Formula; Symmetry; System; Theory; Remark; Substitutional energy [eV]
WMoN2; P3m1; S substituting for N (site 3 of 4), 1 in 16; DFT (PBE); doubtful: it includes the strain energy of another functional's geometry; 1.86